Simulation summary

formula & space group & method & volume [Å³/atom] \\
\hline
ZrZnO$_{3}$ & #161 & PBEsol & 11.6 \\